Crystal  Case  Theory  Remark  Result
α-cristobalite SiO2(101) surface with 4.9 single silanol groups per nm²  O atom (bonded to C and Al; accepting 2 H bonds from O) of intact adsorbed AlMe2(OiPr), coverage 0.61 per nm²  r²SCAN+rVV10  -  bond length d(O-C) 1.45 Å; bond length d(O-Al) 1.79 Å; minimum H···A hydrogen-bond distance with this atom as acceptor A and O as donor 1.63 Å; vertical distance above the highest heavy atom of the adsorbate-free surface 1.3 Å
amorphous Al2O3 surface with OH at an areal density of 7.2 nm⁻²  O atom (bonded to C, and to Al of the surface) of intact adsorbed MeCHO, coverage 0.90 per nm²  r²SCAN+rVV10  one small patch, and a learned potential made the glass; the surface is metastable, as it has a lower form; at best metastable, as a reacted form is lower  bond length d(O-C) 1.23 Å; bond length between adsorbate O and surface Al 2.00 Å; vertical distance above the highest heavy atom of the adsorbate-free surface -0.1 Å